Crystal & Space group & System & Method & Remark & Highest Γ-point phonon frequency [cm⁻¹] \\
\hline
CrLu2O6 & I-42m, No. 121 & in the unit cell of Lu2MoO6 & HSE06 & without LO-TO splitting & 975 \\
Cu3Au-type Pt3V & - & -2% [111] uniaxial strain & PET-OMat-S (machine-learned potential) & without LO-TO splitting & 191 \\
Pb3Zn3Se5Te & P3m1, No. 156 & - & r2SCAN & without LO-TO splitting & 214 \\
Ga3In2N5 & Imm2, No. 44 & - & r2SCAN & without LO-TO splitting & 676 \\
PtIrNiMn & Pmmm, No. 47 & - & r2SCAN & without LO-TO splitting & 247 \\
TiPtHg & P4/nmm & on the lattice of TiPtAu & MACE-MPA-0 (machine-learned potential) & without LO-TO splitting & 215 \\
TlMgGaI2Br4 & C2 & - & PET-OMAD-S+D3(BJ) (machine-learned potential) & without LO-TO splitting & 261 \\
Mg3LiKO4 & Cm, No. 8 & - & HSE06 & without LO-TO splitting & 661 \\